DFT results

Sr2Pt3O8 [R-3m] | PBE | theoretical min. direct gap: 0.72 eV
GeKO5Ru [C2/c, #15] | r2SCAN | theoretical min. direct gap: 1.18 eV